{"compound": "hexagonal Mg₃Ir", "space_group": "P6₃cm", "method": "r2SCAN", "magnetic moment [μB/atom]": 0.00}
{"compound": "orthorhombic LiSrMoN₃", "space_group": "Pna2₁", "method": "r2SCAN", "magnetic moment [μB/atom]": 0.00}
{"compound": "rhombohedral AuGaS₂", "space_group": "R3̄m", "method": "r2SCAN+rVV10", "magnetic moment [μB/atom]": 0.00}
{"compound": "NaW3O9", "space_group": "Cmmm", "method": "r2SCAN+rVV10", "remark": "the magnetic order is undecided", "magnetic moment [μB/atom]": 0.00}